First-principles data

Compound, Symmetry, Theory, Result
monoclinic CuVO2, C2/m, r2SCAN+U, shear modulus μ 48 GPa; elastic modulus 131 GPa
cubic Ir6Zn2B, Fm-3m, r²SCAN, magnetic moment per atom 0.0 μB/atom